compound, space group, case, theory, remark, heat of formation [eV per atom], lab value
TaZrCN, P4/mmm, -, GGA-PBEsol, -, -1.3, -
Au2Ag7In2Sn, "Amm2, #38", -, GGA-PBE, -, 0.0, -
InS, R3m, -, LAK, doubtful: it includes the strain energy of another functional's geometry, -0.8, InS (Pnnm): formation enthalpy -138.1 kJ/mol (298.15 K)
HfGeSn2O8, "Immm, #71", -, MACE-MPA-0 (machine-learned potential), -, -2.2, -
Mg2PtSi, "P63/mmc, #194", -, PET-OMat-S (machine-learned potential), -, -0.6, -
AuH4CoO4, "P-1, #2", "free-standing 2D crystal, 1 ML", r2SCAN+rVV10, "doubtful: the cells may differ in a second way, such as a distortion that only some of them made, so their differences needn't come from the stated change", -0.9, -
Li3VS4, "P-43m, #215", -, GGA-PBEsol, -, -1.1, -
MoReS4, "Pmmn, #59", -, r²SCAN, doubtful: it includes the strain energy of another functional's geometry, -0.7, -